Simulation summary

amorphous SiO2 with 4.1 OH per 100 Å² of surface, reaction O-H* + SiMe2(nOct)(NMe2) → O-SiMe2(nOct)* + HNMe2 (SiMe2(nOct)(NMe2) = (dimethylamino)dimethyl(octyl)silane), 2.90 nm² periodic slab, gas held at 10 Pa; transition-state theory on optB88-vdW//r2SCAN+rVV10 (remark: r2SCAN+rVV10 missed its lab check on sticking probabilities; a lower path may exist; crowded by its periodic images; no saddle was found; one patch of a glass that a learned potential made; the slab has a lower form); log₁₀ of the net reaction rate per surface site (s⁻¹) at 150 °C, side reactions ignored: 3.0; log₁₀ of the net reaction rate per surface site (s⁻¹) at 250 °C, side reactions ignored: 3.9; log₁₀ of the net reaction rate per surface site (s⁻¹) at 350 °C, side reactions ignored: 3.1; log₁₀ of the net reaction rate per surface site (s⁻¹) at 450 °C, side reactions ignored: 2.2